r²SCAN with spin–orbit coupling predicts that holes in Sr4SbNTe in Cmcm, #63 (remark: The undoped crystal's own electrons and holes change the coefficient by 10 μV/K or more up to 10¹⁹ per cm³ at 900 K, and the second set's often at heavier doping and lower temperature too. Those values hang on the gap, and on giving electrons and holes the same relaxation time. r2SCAN usually makes a gap too narrow. HSE06 gives these bands a gap of 1.09 eV) has a largest ratio of power factor to scattering time at 300 K of 7.0 ×10¹⁰ W/(m K² s), a largest ratio of power factor to scattering time at 600 K of 20 ×10¹⁰ W/(m K² s) and a largest ratio of power factor to scattering time at 900 K of 35 ×10¹⁰ W/(m K² s).